Calculated properties

1. interstitial H near the interface of amorphous Al2O3 on bixbyite In2O3(001), 2.1 Å into the bixbyite In2O3 from interface 1, bonded to 1 O at charge +1, bonded to 1 In at charge -1: HSE06 (remark: one site in one model; one charge is only metastable; its depth differs with its charge; this method missed its lab check) +1/0 thermodynamic transition level with respect to the VBM of bixbyite In2O3 5.43 eV, transition level below conduction band of bixbyite In2O3 (+1/0) -2.83 eV, (+1/0) charge transition level above the VBM of amorphous Al2O3 5.59 eV, E_C − E_t (+1/0, a-Al2O3) -0.15 eV